Computed values

Within r2SCAN meta-GGA, polar orthorhombic (Pca21) ZrO2 with La on 6.25% of the cation sites and W on 3.12% of the cation sites (stress-free, one Zr29La2WO64 SQS, homogeneous ferroelectric reversal, oxygen shifting across the cation planes via the Pbcm phase) (remark: the same calculation in r2SCAN+rVV10 missed its lab check; real films switch at far lower fields) is found to have a homogeneous-switching coercive field from the path's steepest slope, forward of 14.4 MV/cm and a homogeneous-switching coercive field from the path's steepest slope, backward of 14.3 MV/cm.

Within r2SCAN meta-GGA, polar orthorhombic (Pca21) Hf0.5Zr0.5O2 with Gd on 12.5% of the cation sites and compensating vacancies on 3.12% of the O sites ((111) film with ε_xx = ε_yy = 0% in the film plane, one Hf14Zr14Gd4O62 SQS supercell, homogeneous reversal via space group Pbcm, O atoms traversing the cation planes) (remark: the same calculation in r2SCAN+rVV10 missed its lab check; real films switch at far lower fields) is found to have a homogeneous-switching coercive field from the path's steepest slope, forward of 22.5 MV/cm and a homogeneous-switching coercive field from the path's steepest slope, backward of 29.3 MV/cm.